Simulation summary

With r2SCAN, we obtain for Ba3Y2O5F2 in I4/mmm, #139 an E_g (r2SCAN, no SOC) of 4.27 eV.